Calculated properties

CsRb₃H₄ (Pm-3m, no. 221) | PBE0@PBE | calculated largest eigenvalue gap in the neighborhood of the Fermi level: 4.099 eV | calculated energy gap between occupied and unoccupied states: 4.099 eV
Al₂NP (Cm, no. 8), O on the P site (O(P)), -2.25% biaxial strain in the (10-10) plane (indexed on the ordered cell), 1 in 8 | DFT-PBE | calculated largest eigenvalue gap in the neighborhood of the Fermi level: 0.209 eV | calculated energy gap between occupied and unoccupied states: 0.000 eV
MgSnO2 (Pm) | rev-vdW-DF2 | calculated largest eigenvalue gap in the neighborhood of the Fermi level: 1.582 eV | calculated energy gap between occupied and unoccupied states: 1.582 eV
GaAlN₂ (Pmn2₁, no. 31), C on the N site (C(N)) (next to 3 Al and 1 Ga), 1 of 16 replaced | DFT (LDA) | calculated largest eigenvalue gap in the neighborhood of the Fermi level: 2.621 eV | calculated energy gap between occupied and unoccupied states: 0.052 eV